DFT results

At the GGA-PBE level, a substitutional K impurity at the Cs site (10-fold site) in Cs$_{2}$P$_{3}$ (Fmmm) (1/12 substitution) shows a calculated widest gap near the Fermi level of 0.802 eV and a calculated gap between filled and empty levels of 0.802 eV.